When the reaction AlMe2(OiPr) → AlC4H10O* + CH3* (AlMe2(OiPr) = isopropoxodimethylaluminium) at a full inhibitor layer of aniline (bound by aniline → C6H6N* + ½ H2; 2.7 per nm²) on bare W(110) surface (1.48 nm² cell, gas at 10 Pa) is calculated with transition-state theory on rev-vdW-DF2//r²SCAN+rVV10 (remark: not checked against measurements; an unconfirmed saddle; the inhibitors move aside, over an unknown barrier; the product can fall back, so it assumes a further step that takes 1 s; the top may be a constrained point on the way into the layer; with estimated vibrations), the log10 of the net rate per site in s⁻¹ at 150 °C, ignoring competing reactions is -12.1, the log10 of the net rate per site in s⁻¹ at 250 °C, ignoring competing reactions is -12.8 and the log10 of the net rate per site in s⁻¹ at 350 °C, ignoring competing reactions is -13.3.
When the reaction Hf(OiPr)4 → Hf(OiPr)3* + OiPr* (Hf(OiPr)4 = tetraisopropoxohafnium) on amorphous HfO2 surface with an OH density of 6.7 nm⁻² (2.39 nm² cell) is calculated with optB88-vdW//r²SCAN+rVV10 (remark: not checked against measurements; one patch of a glass that a learned potential made; other bonds change too), the energy change of reaction from isolated reactants to adsorbed products is -2.73 eV.
We ran transition-state theory on optB88-vdW//r²SCAN+rVV10 on the reaction [C2H3O2]* + Ru(cymene)(chd) → [C2H3O2]Ru(cymene)* + chd (Ru(cymene)(chd) = (1,3-cyclohexadiene)(p-cymene)ruthenium) at a full inhibitor layer of acetic acid (bound by AcOH → C2H3O2* + ½ H2; 7.6 per nm²) on bare Ru(0001) surface (1.57 nm² cell, gas at 10 Pa) (remark: not checked against measurements; from a constrained structure, not a true saddle; the constraint may raise the top; with estimated vibrations) and found that its log10 of the reactive sticking coefficient at 250 °C is -27.8.
We ran r²SCAN+rVV10 on the reaction O-[C3H9Si]* + Co(iPr-amd)2 → O-Co(iPr-amd)* + [C3H9Si]iPr-amd (Co(iPr-amd)2 = bis(N,N'-diisopropylacetamidinato)cobalt) at a full inhibitor layer of (dimethylamino)trimethylsilane (bound by SiMe3(NMe2) + H* → SiC3H9* + C2H7N; 2.8 per nm²) on amorphous SiO2 with 4.1 OH per nm² (1.45 nm² cell) (remark: not checked against measurements; a higher saddle may lie on the way; from a constrained structure, not a true saddle; one patch of a glass that a learned potential made; the slab has a lower form) and found that its apparent activation energy relative to the separated reactants is 2.03 eV and its activation energy from the adsorbed state is 2.83 eV.
We ran transition-state theory on rev-vdW-DF2//r²SCAN+rVV10 on the reaction Ru(PhEt)(Et-chd) → Ru(Et-chd)* + PhEt* (Ru(PhEt)(Et-chd) = (1-ethyl-1,4-cyclohexadiene)(ethylbenzene)ruthenium) at a full inhibitor layer of butanethiol (bound by BuSH → C4H9S* + ½ H2; 6.1 per nm²) on bare Cu(111) surface (1.48 nm² cell, gas at 10 Pa) (remark: not checked against measurements; a surface atom is drawn up, over an unknown barrier; from a constrained structure, not a true saddle; its electronic state is in doubt; the top may be a constrained point on the way into the layer; with estimated vibrations) and found that its Arrhenius activation energy Ea with the adsorbed state as initial state, T = 250 °C is 3.64 eV, its log10 of the rate constant from the adsorbed state in s⁻¹ at 250 °C is -19.2 and its log10 of the reactive sticking coefficient at 250 °C is -33.9.
When MoCl5 adsorbed on a full inhibitor layer of methanesulfonic acid (bound by MeSO3H → CH3SO3* + ½ H2; 5.6 per nm²) on clean TiN (100) facet (1.78 nm² cell) is calculated with transition-state theory on optB88-vdW//r²SCAN+rVV10 (remark: not checked against measurements; the adsorbed precursor is ionized, so this holds only at about one per cell; with estimated vibrations), the Arrhenius parameter Ea of molecular desorption at 400 °C is 0.88 eV, the log10 of the molecular desorption rate constant in s⁻¹ at 250 °C is 8.3, the log10 of the molecular desorption rate constant in s⁻¹ at 400 °C is 10.2 and the log10 of the molecular desorption rate constant in s⁻¹ at 550 °C is 11.4.